Calculated properties

formula; case; functional; remark; quadrupole coupling C_Q of ¹⁷O [MHz]
low-density a-InGaZnO4 (ρ = 4.75 g/cm³); O atom (bonded to 2 In and 1 Zn at 1.84 to 2.05 Å), sample 1, generated by quenching, no defect introduced; LAK on r²SCAN geometries; "such values missed their lab check; a learned potential made the glass"; 3.70